According to r2SCAN+rVV10, Ba-doped polar orthorhombic Hf₀.₅Zr₀.₅O₂ (Pca2₁) with Ba on 6.25% of cation sites and charge-compensating vacancies on 3.12% of O sites ((111) film, 0% epitaxial strain, one Hf₁₅Zr₁₅Ba₂O₆₂ SQS supercell) has an average QTAIM atomic charge of Ba of 1.53 e, an average QTAIM atomic charge of Hf of 2.72 e, an average QTAIM atomic charge of Zr of 2.68 e and an average QTAIM atomic charge of O of -1.35 e.

According to r2SCAN+rVV10, the polar Pca2₁ phase of Hf₀.₅Zr₀.₅O₂ with 6.25 cat.% Ba and 6.25 cat.% W (zero stress, one Hf₁₄Zr₁₄Ba₂W₂O₆₄ special quasirandom structure (SQS)) has an average QTAIM atomic charge of Ba of 1.55 e, an average QTAIM atomic charge of Hf of 2.72 e, an average QTAIM atomic charge of Zr of 2.68 e, an average QTAIM atomic charge of W of 3.12 e and an average QTAIM atomic charge of O of -1.33 e.